Simulation summary

1. LiCd2AlTe4 [I-42m]: AM05 heat of formation -0.50 eV atom⁻¹
2. HfPtSe$_2$Te$_2$ [P$\bar{3}$m1, No. 164]: LDA (remark: doubtful: it includes the strain energy of another functional's geometry) heat of formation -0.59 eV atom⁻¹
3. Ni3Cu3Sn2 [Pmmm]: PBEsol+SOC calculated electronic band gap 0.00 eV
4. VRu$_2$Ga [Pm$\bar{3}$m, No. 221]: TPSS (remark: doubtful: it includes the strain energy of another functional's geometry) energy relative to the Fm$\bar{3}$m ordering 42.57 meV atom⁻¹